| compound | space group | system | method | remark | result |
|---|---|---|---|---|---|
| non-crystalline In-Zn oxide of metal composition In:Zn = 1:3 | - | O atom (neighbours Zn at 1.94 Å (which has 4 O), Zn at 2.00 Å (3 O), Zn at 2.00 Å (4 O), Zn at 2.13 Å (4 O); 2.59 Å from the defect) at an O vacancy (charge 0; the missing O was bonded to 4 Zn; nearest metals Zn at 1.6 Å, Zn at 1.8 Å, Zn at 1.9 Å, Zn at 2.1 Å and Zn at 3.5 Å) | LAK on r2SCAN geometries | such values missed their lab check; a learned potential made the glass | ¹⁷O C_Q -1.93 MHz; electric-field-gradient (EFG) asymmetry η 0.27 |
| F-terminated Si(100)-(2×1) (one F per dimer atom) | - | etch step (*Si)SiF3 + Br2(g) → *SiBr + SiBrF3(g) (Br2 breaking the last Si-Si back bond; once the site has reacted with 2 F2), 1.18 nm² cell | r2SCAN+rVV10 | may include the relief of strain in an etched pit | new Si-Br bond length in the product 2.27 Å |
| Mg3CdTe4 | P-43m | W-on-Cd substitution, an ordered alloy | DD-RSH-CAM | spin-orbit coupling matters here, and is left out; less sure for a partly filled d or f shell | charge-state transition level (+1/+2) referenced to the VBM 0.96 eV; charge-state transition level (+1/+2) under the CBM 2.39 eV; charge-state transition level (0/+1) referenced to the VBM 1.60 eV; charge-state transition level (0/+1) under the CBM 1.76 eV; charge-state transition level (-1/0) referenced to the VBM 2.84 eV; charge-state transition level (-1/0) under the CBM 0.52 eV |
| cubic In2O3 | - | defect pair of a Mg-on-In substitution and a Mg-on-In substitution, charge -1, spin 1/2, on the In site with 6 O at a mean 2.18 Å and the In site with 6 O at a mean 2.19 Å, about C1 symmetry, nucleus: Mg with 6 O at 2.10 to 2.18 Å, part of the defect, 2.1 Å from the atom with the most spin | r2SCAN on HSE06 geometries | this charge is never the stable one; the isotropic part lacks core polarization | ²⁵Mg isotropic hyperfine coupling constant 3.32 MHz; b(²⁵Mg) = (A∥ − a)/2 -0.18 MHz |
| cubic Y2O3 | - | Fe-on-Y substitution, charge +1, spin 2, on the Y site with 6 O at a mean 2.28 Å, about Ci symmetry, nucleus: O with 1 Fe at 1.94 Å and 3 Y at 2.37 to 2.43 Å, 1.94 Å from the atom with the most spin, mean of 2 alike | PBEsol on HSE06 geometries | - | ¹⁷O hyperfine coupling (Axx + Ayy + Azz)/3 -3.21 MHz; ¹⁷O anisotropic hfi parameter (A∥ − a)/2 2.74 MHz; electric quadrupole interaction constant eQV_zz/h of O-17 -4.38 MHz; local spin population from Voronoi analysis 0.085 electrons |
| β-ZrF4(100) with one added ZrF4 unit | - | reaction Zr(tfac)* + 3 F* → ZrF3(tfac)(g) (tfac = trifluoroacetylacetonate) at the added Zr atom (originally bonded to 6 F), 1.54 nm² cell | RPBE//r2SCAN+rVV10 | not checked against measurements | energy change on desorption of the etch product -0.13 eV |
| α-cristobalite SiO2(101) surface with 4.9 single silanol groups per nm² | - | band of the O-H stretch of OH bonded to Si (one mode per cell) at the reacting site before the step Zr-O-H* + HfCl4 → Zr-O-HfCl3* + HCl (earlier: ZrCl4 binds at O-H and loses Cl as HCl, then H2O replaces the grafted group's Cl with OH, releasing HCl (three times)), 1.6 nm² cell | rev-vdW-DF2 | not checked against measurements | absolute IR intensity A per cell (E-field perpendicular to the surface) 6.2 km/mol |
| H3PO4 attack on an In(OH)2(H2O)-NH2 cluster representing InN with In–N bond rupture in aqueous medium | - | 3 further explicit waters, etchant at 1 mol/L, a path on which the metal first binds the new group | r2SCAN-D4/SMD//B3LYP-D4 | this method missed its lab check; the metal has fewer neighbors than in many solids, so may react far more easily than its film; the metal may hold too few waters; ωB97M-V's barriers on metals are below measured ones | overall free-energy barrier ΔG‡ (25 °C, largest climb from the reactants or any earlier minimum) 55.4 kJ/mol; log10 of the Eyring rate constant per bond (s⁻¹) at 25 °C and 1 M etchant 3.1 |
| Pca2_1 Hf0.5Zr0.5O2 (011) slab in vacuum (8 cation layers) | - | polar axis c, Hf and Zr in alternate planes, with 1 × (O added as a peroxide) on each face per 37 Å² cell, faces named by its polarization as cut | r2SCAN+rVV10 | not checked against measurements; the film left that phase as it relaxed, and what it became depends on the search | mean bond length in cation plane 7 from the P+ surface 2.161 Å; mean bond length in cation plane 8 from the P+ surface 2.086 Å |
| intermediate of the gas-phase ligand exchange Ni(acac)2 + AlH(CH3)2 → NiH(acac) + Al(acac)(CH3)2 | - | triplet, with both the old and the new bonds; acac: acetylacetonate | r2SCAN-D4//ωB97X-D3(BJ) | not checked against measurements; a ground state's spin is unsure | 298 K enthalpy referenced to the isolated reactants -160.2 kJ/mol |
| wet-etch step in which water, helped by NH3, breaks the Si-Si bond of SiHF-Si on an edge of a ten-atom silicon cluster terminated by H (cluster model of the (100) Si face) | - | 3 further explicit waters, etchant at 1 mol/L, associative path | PBE0-D3(BJ)/SMD//B3LYP-D4 | this method missed its lab check; the change with temperature is unreliable | log10 of the Eyring rate constant per bond (s⁻¹) at 80 °C and 1 M etchant 6.6 |
| clean AlAs(110) surface | - | reaction N (adatom) + As (top layer) → N (top layer) + As (adatom) (incorporation of an adatom), 1.36 nm² cell | r2SCAN+rVV10 | - | Bader charge on the N atom in the adatom position -2.03 e |
| gaseous NMe | - | name: methylnitrogen | binary-encounter-Bethe (BEB) theory on G0W0 levels//ωB97X-D3(BJ) | not checked against measurements | 12 eV total electron ionisation (EI) cross-section 0.0564 Å²; 15 eV total electron ionisation (EI) cross-section 0.396 Å²; 20 eV total electron ionisation (EI) cross-section 1.36 Å²; 30 eV total electron ionisation (EI) cross-section 2.97 Å²; 50 eV total electron ionisation (EI) cross-section 4.41 Å²; 70 eV total electron ionisation (EI) cross-section 4.78 Å² |
| clean TiN(100) surface | - | surface Ti atom (bonded to 5 N, and to Ga of the adsorbate; level with the adsorbate-free surface's top heavy atom) beside the adsorbed product of the step GaMe3 → GaMe2* + Me*, coverage 0.86 per nm² | PBEsol ΔSCF on r2SCAN+rVV10 geometries | its lab check passed, but had no case like this; the program warned about the relaxation's electronic state; the product may have lower forms | Ti 2p3/2 binding energy shift relative to the substrate peak -0.06 eV |
| InGaZnO4 with an amorphous structure | - | Ga atom (neighbours O at 1.79, 1.83, 1.85 and 1.89 Å; nearest metal Ga at 2.90 Å; 4.58 Å from the defect) at an O vacancy holding one H (charge 0; as H on metal; the missing O was bonded to 1 Ga and 2 Zn; nearest metals Zn at 1.8 Å, Ga at 1.9 Å, Zn at 2.0 Å, Zn at 2.7 Å and Zn at 3.3 Å) | DFT (r2SCAN) | a learned potential made the glass; it may ionize in a larger cell; this form is never the stable one in HSE06 | local s spin magnetization inside the PAW sphere 0.007 electrons; p-orbital spin population in the atom's PAW sphere 0.005 electrons; net spin of d character in the atom's projector augmented-wave sphere 0.001 electrons |
| Lu(iPr-guan)3 (solid) | - | molecular crystal, space group P-1, 2 formula units per primitive cell, hypothetical packing copied from the Er analogue | r2SCAN+rVV10//rev-vdW-DF2 | the same calculation in rev-vdW-DF2 missed its lab check on differences between like compounds; melting and decomposition are ignored | common logarithm of the equilibrium vapor pressure in Pa at 25 °C -9.0; common logarithm of the equilibrium vapor pressure in Pa at 150 °C -1.0; common logarithm of the equilibrium vapor pressure in Pa at 200 °C 1.0; common logarithm of the equilibrium vapor pressure in Pa at 250 °C 2.6; sublimation temperature T_sub at a vapour pressure of 1 mmHg 507 K |
| hydroxylated α-Al2O3(0001), with 15.3 bridging OH per nm² | - | surface O atom (bonded to 2 Al, and to B of the adsorbate; 0.1 Å below the adsorbate-free surface's top heavy atom; one of 3 alike) beside the adsorbed product of the step O-H* + (O)2BCl* → (O)3B* + HCl (earlier: BCl3 binds at O-H and loses Cl as HCl, then the grafted group loses Cl as HCl to another O-H), coverage 0.73 per nm² | r2SCAN+rVV10 | the product may have lower forms | d_min(O–Al) 1.86 Å; longest O-Al bond distance 2.02 Å; bond length between surface O and adsorbate B 1.39 Å |
| inward migration of atomic boron at the (10-11) surface of ruthenium | - | 1.5 B atoms/nm², from its most stable site up to 2.15 Å deep to that 2.15 to 4.3 Å deep | rev-vdW-DF2 | not checked against measurements; a host atom moved far off its site | Ea (overall, without ZPE) 2.26 eV; ΔZPE‡ 0.02 eV; pre-exponential factor at 300 °C 4.2e+12 s⁻¹ |
| W | Im-3m | ordered alloy with Sb on 1 of 16 W sites, neutral W15Sb cell of symmetry Pm-3m, in tension along [100], other stresses relaxed | RPBE | - | true tensile stress σ at ε = 15% 20.8 GPa; true tensile stress σ at ε = 16.2% 20.6 GPa; true tensile stress σ at ε = 17.5% 19.6 GPa |
| bare Ir(111) | - | surface Ir atom (bonded to H and 9 Ir, and to Si of the adsorbate; 0.1 Å above the adsorbate-free surface's top heavy atom; one of 3 alike) beside the adsorbed product of the step SiH3* → SiH2* + H* (earlier: SiH4 dissociates at its bond to H), coverage 0.98 per nm² | r2SCAN+rVV10 | one H had left the Si atom beforehand, which the equation doesn't show; the product may have lower forms | interatomic distance between bonded Ir and H atoms 1.79 Å; shortest Ir-Ir bond distance 2.71 Å; longest Ir-Ir bond distance 2.82 Å; bond length between surface Ir and adsorbate Si 2.30 Å |
| GaAl3P4 | P-43m | Cl interstitial defect, an ordered alloy | DFT (r2SCAN) | - | dNN(Cl–P) at q = +1 2.11 Å; dNN(Cl–Al) at q = -1 2.30 Å |
| amorphous indium gallium zinc oxide with an atomic ratio of In:Ga:Zn = 5:1:6 | - | In atom (with a share of the trapped electrons; neighbours O at 2.18, 2.18, 2.20, 2.20 and 2.47 Å; nearest metal In at 2.89 Å; 1.91 Å from the defect) at an O vacancy (charge 0; the missing O was bonded to 2 In and 2 Zn; nearest metals In at 1.6 Å, In at 1.9 Å, Zn at 2.3 Å, Zn at 2.7 Å and Zn at 2.9 Å) | DFT (r2SCAN) | such values missed their lab check, which had only other elements; a learned potential made the glass | ¹¹⁵In quadrupole coupling C_Q (eQV_zz/h) 129 MHz; electric-field-gradient (EFG) asymmetry η 0.55 |
| monoclinic HfO2 | P21/c | defect pair of a Zr-on-Hf substitution and interstitial O, charge +1, spin 1/2, about C1 symmetry, nucleus: O with 1 O at 1.37 Å, 1 Zr at 2.18 Å and 2 Hf at 2.58 to 2.78 Å, part of the defect and with the most spin | hybrid DFT (HSE06) | this charge is never the stable one | principal component of A(¹⁷O) with the smallest absolute value 58.2 MHz; ¹⁷O HFC principal value Aii (second largest in magnitude) 60.0 MHz; largest-magnitude principal value of the ¹⁷O hyperfine tensor -250 MHz; A_iso^core(¹⁷O) 89.0 MHz |
| Co | Fm-3m | N-O pair (interstitial N and interstitial O), 108-site supercell, 3.65 Å apart, sharing 1 host neighbour, N beside 6 Co, O beside 6 Co | DFT (r2SCAN) | not checked against measurements; r2SCAN overstates cobalt's moment | Eb (positive if bound) -0.020 eV |